Computed values

crystal & space group & method & remark & ΔH$_{mix}$ relative to Mg$_2$BiSbN$_4$ (Pmn21) and Zn$_2$BiSbN$_4$ (Pmn21) [meV per atom] \\
\hline
Mg3ZnBi2Sb2N8 & P1 & B3LYP & doubtful: it includes the strain energy of another functional's geometry & -0.578 \\